DFT results

crystal, space group, case, method, remark, result
hafnium zirconate (HfZrO4), Pc, "Pt incorporated on the Hf sublattice, M_tot = 1 μ_B at q = -1, M_tot = 0 μ_B at q = -2, metastable state at q = -2", DD-r²SCAN, one vibration describes it poorly; the host also self-traps holes; such values missed their lab check, FWHM at 0 K of the luminescence from hole capture by a centre of charge -2 0.48 eV
alpha-aluminum(III) oxide, -, "Ir interstitial, spin state with total moment 0 μB for defect charge +1 and 1 μB for defect charge 0", DFT-HSE06, one charge is never the lowest (negative U); such values missed their lab check, FWHM at 0 K of the luminescence from hole capture by a centre of charge 0 0.65 eV